r²SCAN ΔSCF predicts that N incorporated on the O sublattice in α-SnO (charge -1, atom: O with 4 Sn at 2.17 to 2.28 Å and 1 N at 2.77 Å, 2.8 Å from the defect) (remark: such values missed their lab check) has a core-level O 1s binding-energy shift (relative to the perfect crystal) of -0.31 eV, an initial-state part of the O 1s shift (relative to the perfect crystal) of -0.32 eV and a final-state (screening) part of the O 1s shift (relative to the perfect crystal) of 0.01 eV.
scalar-relativistic r²SCAN gives an isolated Co⁰–Zr⁰ atom pair (lowest electronic state found, head-on collision, vs. center-of-mass energy) (remark: not checked against measurements) a distance of closest approach (at 300 eV) of 0.795 Å, a distance of closest approach (at 1000 eV) of 0.595 Å and a distance of closest approach (at 3000 eV) of 0.4143 Å.
r²SCAN + SOC predicts that C14 Be2Re (remark: not checked against measurements) has a squared Drude plasma energy (along a) of 25.7 eV² and a squared Drude plasma energy (along c) of 37.8 eV².
transition-state theory on optB88-vdW//r²SCAN+rVV10 predicts that tricarbonyl(trimethylenemethane)ruthenium adsorbed on a full inhibitor layer of benzotriazole (bound by benzotriazole → C6H5N3*; 1.9 per nm²), less one molecule per cell, on bare ruthenium(0001) (surface cell area 1.57 nm², p = 10 Pa) (remark: not checked against measurements; with estimated vibrations) has a log10 of the equilibrium fractional coverage by the intact molecule, ignoring reactions (250 °C) of 0.0.
LAK on r²SCAN geometries predicts that an In atom (neighbours O at 2.05, 2.11, 2.15 and 2.17 Å; nearest metal Ga at 3.38 Å; 2.2 Å from the defect) at an O vacancy (charge +1; the missing O was bonded to 2 In and 1 Ga; nearest metals Ga at 1.8 Å, In at 2.2 Å, In at 2.2 Å, Ga at 3.3 Å and Ga at 3.5 Å) in amorphous In-Ga-Zn oxide (In:Ga:Zn = 1:1:2) (remark: a learned potential made the glass; it may ionize in a larger cell; this form is never the stable one in HSE06) has a net s spin on the atom (in its PAW sphere) of 0.012 electrons, a net p spin on the atom (in its PAW sphere) of -0.001 electrons and a net d spin on the atom (in its PAW sphere) of 0.001 electrons.
ωB97M-V/C-PCM//B3LYP-D4 gives the breaking of the Si-N bond in a cluster model of SiCN, Si(OH)3-N(CH3)2, on reaction with HF in the aqueous phase (3 extra explicit H2O, [etchant] = 1 M, associative pathway) (remark: this method missed its lab check; ωB97M-V's Si-N barriers are far below those from measured etch rates) a Gibbs energy barrier at 25 °C (largest rise from the reactants or any minimum reached first) of 17.6 kJ/mol and a log10 of the Eyring rate per bond in s⁻¹ (25 °C, 1 mol/L of etchant) of 9.7.
rev-vdW-DF2 gives an ordered monolayer of the amine C18H39N (R-NH2 → RNH2*, R = octadecyl) on (0001) face of bare cobalt (Γ = 3.81 molecules nm⁻², 1/cell) (remark: not checked against measurements; uncertain by about 0.2 μB) a change in the ferromagnetic slab's spin moment on coating of -0.2 μB per molecule.
transition-state theory on r²SCAN+rVV10 predicts that the reaction OMe* + SiMe3(NMe2) → NMe2* + SiMe3(OMe) (SiMe3(NMe2) = (dimethylamino)trimethylsilane) on α-cristobalite SiO2(101) with a surface OCH3 density of 4.9 nm⁻² (surface cell area 1.63 nm², p = 10 Pa) (remark: this method missed its lab check on sticking probabilities; a lower, reacted state exists) has a log10 of the net rate per site in s⁻¹, ignoring competing reactions (150 °C) of -20.9, a log10 of the net rate per site in s⁻¹, ignoring competing reactions (250 °C) of -17.8, a log10 of the net rate per site in s⁻¹, ignoring competing reactions (350 °C) of -15.7 and a log10 of the net rate per site in s⁻¹, ignoring competing reactions (450 °C) of -14.2.
transition-state theory on optB88-vdW//r²SCAN+rVV10 gives the reaction [CH2O3S]H* + RuO4 → [CH2O3S]ORuO2(OH)* at a full inhibitor layer of methanesulfonic acid (bound by MeSO3H + NH2* → CH3SO3* + NH3; 3.4 per nm²) on amorphous Si3N4 with 4.3×10¹⁴ cm⁻² NH2 and 4.3×10¹⁴ cm⁻² NH (surface cell area 1.16 nm², p = 10 Pa) (remark: not checked against measurements; an unconfirmed saddle; its edge-sharing tetrahedra may be unusually reactive; one patch of a glass that a learned potential made; the slab has a lower form; with estimated vibrations) a Arrhenius activation energy of the reaction from the adsorbed state (250 °C) of 1.68 eV, a log10 of the rate constant of the reaction from the adsorbed state in s⁻¹ (250 °C) of -4.9, a log10 of the reverse rate constant in s⁻¹ (250 °C) of -4.4 and a log10 of the reaction probability per collision (250 °C) of -15.4.
r²SCAN + T-matrix and Boltzmann transport gives Zr incorporated on the Ga sublattice in GaAs (1×10²⁰ cm⁻³ of defects in the +1 charge state, neglecting phonon-carrier scattering) (remark: this method missed its lab check on dopants that give free carriers) a mean phonon-defect scattering rate from the mass change alone (0.5 THz) of 0.0011 ns⁻¹, a mean phonon-defect scattering rate from the mass change alone (1 THz) of 0.022 ns⁻¹, a mean phonon-defect scattering rate from the mass change alone (1.5 THz) of 0.20 ns⁻¹, a mean phonon-defect scattering rate from the mass change alone (2 THz) of 2.0 ns⁻¹, a mean phonon-defect scattering rate from the mass change alone (3 THz) of 3.0 ns⁻¹ and a mean phonon-defect scattering rate from the mass change alone (4 THz) of 0.55 ns⁻¹.
rev-vdW-DF2 predicts that adsorbed MoBr2 + adsorbed H → adsorbed MoBr + adsorbed HBr on Si-terminated tetragonal MoSi2(112) (remark: this method puts whole depositions too far uphill) has a reaction energy (each species adsorbed separately) of 1.75 eV.
HSE06 ΔSCF predicts that a Hf atom (bonded to 6 O at 1.94 to 2.29 Å; 5.6 Å into the amorphous HfO2 from the interface) in a stack of HfO2 on indium-terminated (001) InAs (remark: atoms' shifts narrowly missed their lab check; one small model of the interface; the frozen core made Hf's shifts 21% too large in test molecules) has a core-level Hf 4f binding-energy shift (relative to the mean line inside the amorphous HfO2) of -0.37 eV.
LC-ωPBE-D3(BJ)/SMD//B3LYP-D4 predicts that the breaking of the silicon–silicon bond in SiH2(OH)-Si(SiH3)(GeH3)2 (a molecular model of SiGe) by the HF2⁻ ion in water (3 extra explicit H2O, [etchant] = 1 M, associative pathway) (remark: this method missed its lab check) has a Gibbs energy barrier at 25 °C (largest rise from the reactants or any minimum reached first) of 57.7 kJ/mol and a log10 of the Eyring rate per bond in s⁻¹ (25 °C, 1 mol/L of etchant) of 2.7.
rev-vdW-DF2 predicts that solid Al(C14H26N3)(Me)2 (C14H26N3 has SMILES CC(C)(C)NCc1ccc(CNC(C)(C)C)[n-]1) (crystalline molecular solid, P-1 symmetry, primitive-cell Z = 2) has a density of 1.091 g/cm³.
TASK on r²SCAN geometries gives Ge (Fd-3m) with Al on 1.85% of the Ge sites (8.1×10²⁰ cm⁻³) (periodic array of neutral dopants, at the undoped r2SCAN lattice, no spin-orbit coupling, conduction band edge taken at L) (remark: not checked against measurements) a band velocity relative to the undoped band's (corrected for the array's band folding, at the Fermi surface) of 0.98, a spectral weight kept by the unfolded band (at the Fermi surface) of 96 %, a share of the band on Al (at the Fermi surface) of 2.0 % and a share of the band on the replaced atom before doping (at the Fermi surface) of 1.9 %.
HSE06 on r²SCAN geometries predicts that an O atom (bonded to 3 In at 2.02 to 2.12 Å) in amorphous In-Ga-Zn-O (In:Ga:Zn = 2:1:1) (defect-free quenched configuration #6) (remark: such values missed their lab check; a learned potential made the glass) has a quadrupole coupling C_Q of ¹⁷O of 3.29 MHz.
HSE06 on r²SCAN geometries gives an O atom (bonded to 1 In and 2 Ga; 2.50 Å from the defect) at interstitial H (charge +1; as a hydroxyl; nearest metals Zn at 2.2 Å, In at 2.5 Å, In at 2.6 Å, Ga at 2.6 Å and In at 2.7 Å) in amorphous InGaZnO4 (remark: such values missed their lab check; a learned potential made the glass) a quadrupole coupling C_Q of ¹⁷O of 5.15 MHz.
r²SCAN molecular dynamics predicts that one impact of a neutral 35 eV Ar atom on Si(100)-(2×1), with one Cl on each dimer atom (incident along the normal, on a line that passes 1.91 Å from Si 1.2 Å below the top and 0.14 Å from Si 2.5 Å below the top, slab at 0 K, depths below the host's highest atom, negative above it) (remark: the slab is thin for this impact; one trajectory, not a mean) has a depth of the projectile (at 1 fs) of -4.56 Å, a depth of the projectile (at 6 fs) of -3.91 Å, a depth of the projectile (at 11 fs) of -3.26 Å, a depth of the projectile (at 16.1 fs) of -2.61 Å, a depth of the projectile (at 21.2 fs) of -1.96 Å and a depth of the projectile (at 26.3 fs) of -1.31 Å.
LAK on r²SCAN geometries gives an O atom (bonded to 4 Zn; 3.09 Å from the defect) at an O vacancy holding one H (charge +1; as H on metal; the missing O was bonded to 2 In and 1 Zn; nearest metals Zn at 1.8 Å, In at 2.1 Å, Zn at 2.7 Å, In at 2.7 Å and Zn at 2.9 Å) in indium zinc oxide (amorphous, 1 In per 3 Zn) (remark: such values missed their lab check; a learned potential made the glass; includes a lasting rearrangement of the glass) a quadrupole coupling C_Q of ¹⁷O of 1.26 MHz.
RPBE at r²SCAN's lattice predicts that As incorporated on the Si sublattice neighboring N incorporated on the C sublattice in 4H-SiC (4H polytype, charge 0, Cs symmetry, atom: the defect's N, with 3 Si as neighbours) has a single-atom (Einstein) wavenumber (stiffest axis, with all other atoms held) of 778 cm-1.
rev-vdW-DF2 predicts that chd adsorbed on Si-terminated Mo3Si(110) (chd: 1,3-cyclohexadiene) has a shortest bond from adsorbate C to surface Si of 1.95 Å and a longest C-C bond length within the adsorbate of 1.54 Å.
r²SCAN+rVV10//rev-vdW-DF2 predicts that Mo(CH2CHCH2)(CO)2/Mo(321) (remark: the same calculation in rev-vdW-DF2 missed its lab check) has a formation energy (against Mo(s), CH4(g), H2O(g) and H2(g)) of 2.53 eV.
r²SCAN + a Boltzmann size-effect model predicts that B2 AgLi ((001) single crystal, in-plane transport perpendicular to [100], fully diffuse surface scattering (p = 0)) (remark: not checked against measurements; its bulk resistivity comes from a calculation that missed its lab check) has a square-wire resistivity at 295 K (5 nm wide) of 21.7 μΩ cm, a square-wire resistivity at 295 K (10 nm wide) of 14.5 μΩ cm and a square-wire resistivity at 295 K (20 nm wide) of 11.0 μΩ cm.
RPBE on rescaled r²SCAN geometries gives chlorine trapped by the aluminum vacancy in Al2Au in Fm-3m (4 Au and 6 Al around the chlorine atom) (remark: not checked against measurements) a binding energy of interstitial Cl to the vacancy (positive if they attract, without zero-point energy) of 2.03 eV and a binding energy of interstitial Cl to the vacancy (positive if they attract, with zero-point energy from r2SCAN) of 2.03 eV.
PBE0-D3(BJ)/SMD//B3LYP-D4 gives the scission of the germanium–oxygen bond in Ge(OH)3-OSiH3 (a molecular model for the oxide of SiGe) by HCl in water (3 more waters included explicitly, 1 mol dm⁻³ etchant with its components already associated, proceeds associatively) (remark: this method missed its lab check) a Gibbs energy of the product complex relative to the separated reactants (25 °C) of 12.4 kJ/mol.
CCSD(T)//PBE0-D3(BJ) predicts that the gas-phase reaction As(SiMe3)3 → As(SiMe3)2 + SiMe3 has a bond dissociation enthalpy at 298 K of 308.6 kJ/mol.
ωB97X-D3(BJ) predicts that gaseous CF3CHFCHF2⁻ (doublet, much stretched, anion of: 1,1,1,2,3,3-hexafluoropropane) has a zero-point energy of 1.446 eV.
HSE06 + Boltzmann transport with a constant mean free path gives CaHg2 in P6/mmm (r2SCAN structure) (remark: the same calculation in r2SCAN missed its lab check) an apparent carrier density from the size of the mean Hall coefficient at 295 K of 2.10 ×10²² cm⁻³ and a Hall mobility at 295 K per nm of mean free path of 1.94 cm²/(V s).
transition-state theory on optB88-vdW//r²SCAN+rVV10 predicts that the reaction O-H* + MoO2Cl2 → O-MoO2Cl* + HCl at a full inhibitor layer of 1,2,4-triazole (bound by triazole + OH* → C2H2N3* + H2O; 2.7 per nm²) on OH-terminated amorphous Al2O3 (7.2 OH nm⁻²) (surface cell area 1.11 nm², p = 10 Pa) (remark: not checked against measurements; from a constrained structure, not a true saddle; one patch of a glass that a learned potential made; the slab has a lower form; with estimated vibrations) has a log10 of the net rate per site in s⁻¹, ignoring competing reactions (250 °C) of 2.5, a log10 of the net rate per site in s⁻¹, ignoring competing reactions (400 °C) of 1.9 and a log10 of the net rate per site in s⁻¹, ignoring competing reactions (550 °C) of 1.5.
r2SCAN gives C incorporated on the N sublattice neighboring a vacant Al site in AlN (energetically preferred configuration in each charge state) (remark: the pair may not be bound; its two charges lie on unlike sites or axes; not checked against measurements) a transition level above valence band (-2/-3) of 2.66 eV, a pressure coefficient of the transition level's height above the valence band (-2/-3) of 19 meV/GPa and a pressure coefficient of the transition level's depth below the conduction band (-2/-3) of 23 meV/GPa.
rev-vdW-DF2//r²SCAN+rVV10 gives the ligand transfer F* + Zn(CH3)2 → CH3* + ZnF(CH3), which hands CH3 to a top Zn atom (originally bonded to 4 F and 1 O) on fluorine-passivated wurtzite ZnO(10-10) with 11.9 fluorine atoms per nm² (cell area 1.34 nm²) (remark: not checked against measurements; the surface is metastable, as it has a lower form) an adsorption energy before reaction (negative if bound) of -0.36 eV and a reaction energy (from the separated reactants to the separated products, in the surface's lowest form found) of 0.14 eV.
r2SCAN gives a Zn atom (bonded to 4 O at 1.95 to 1.99 Å) (the lower in coupling of 2 such) in amorphous In-Ga-Zn-O (In:Ga:Zn = 1:1:4) (defect-free quenched configuration #1) (remark: such values missed their lab check; a learned potential made the glass; the sign means little, as η is near 1) a quadrupole coupling C_Q of ⁶⁷Zn of -5.1 MHz and a field-gradient asymmetry η of 0.96.